Computed values

CaCePt4 (F-43m, cubic) / r2SCAN / interband imaginary permittivity ε″ at 0.5 eV 35 / interband imaginary permittivity ε″ at 0.75 eV 57 / interband imaginary permittivity ε″ at 1 eV 45 / interband imaginary permittivity ε″ at 1.25 eV 29 / interband imaginary permittivity ε″ at 1.5 eV 30 / interband imaginary permittivity ε″ at 2 eV 20